First-principles data

- BN in No. 216, erbium incorporated on the boron sublattice: r2SCAN meta-GGA shortest Er–N separation, defect charge +1 1.95 angstrom, erbium displacement from the lattice site in the +1 charge state 0.16 angstrom, shortest Er–N separation, defect charge 0 1.95 angstrom, erbium displacement from the lattice site in the 0 charge state 0.03 angstrom